Computed values

Calculations on the (110) surface plane of rock-salt calcium selenide (4.2 Å thick film) with SevenNet-l3i5+D3(BJ) (machine-learned potential) yield a surface formation energy of 0.88 J m⁻².
Calculations on PbSnSSe (R3m) with PET-MAD-S 1.6 (machine-learned potential) yield a formation energy of -0.55 eV per atom.
Calculations on Al substituting for Ge (site 2 of 3) in ordered Ge₁.₅Si₁.₅N₄ (Pm) (1 out of 6) with GGA-PBEsol yield an energy of substitution of -0.93 eV.
Calculations on the (112̄0) surface plane of ordered Mg₀.₅Zn₀.₅O (R3̄m) (7.6 Å thick film) with MACE-MPA-0+D3(BJ) (machine-learned potential) yield a surface formation energy of 2.20 J m⁻².
Calculations on magnesium metasilicate (MgSiO₃) (C2/m) with MACE-MPA-0 (machine-learned potential) yield a bulk modulus B of 124 GPa. Experiment gives MgSiO3 (bridgmanite (perovskite)) a bulk modulus of 253 GPa (polycrystal, 298 K, adiabatic, Brillouin scattering).
With PBE+D3(BJ), we obtain for a neutral Sb self-interstitial in BiSbTe₂ (P3m1) (36-atom simulation cell, with respect to the elemental phases) (remark: doubtful) a ΔEf of 2.20 eV.
With TPSS, we obtain for Zn₄TeSe₂O (P4̄2m) a volume of 21.3 Å³/atom.
Calculations on KRbSn₂O₃ (R3̄m) with LDA yield an electron band mass of 0.23 m0.
Calculations on the (110) surface plane of rock-salt lithium chloride (Fm3̄m) (10.7 Å thick film) with GGA-PBE yield an ionization energy of 6.79 eV.
Calculations on a neutral F vacancy defect in silver bifluoride (AgHF₂) (R3̄m) (52-atom simulation cell, with respect to the elemental phases) with SevenNet-l3i5+D3(BJ) (machine-learned potential) yield a ΔEf of 3.48 eV.
Calculations on the (112̄0) surface plane of ordered ZnS₀.₅Se₀.₅ (R3m) (7.8 Å thick film) with PBE+D3(BJ) yield a calculated VBM–CBM gap of 2.24 eV.
Calculations on the (010) surface plane of ordered Ge₀.₅Si₀.₅O₂ (Pmn2₁) (17.3 Å thick film) with GGA-PBE yield a calculated direct gap Eg,dir of 3.067 eV.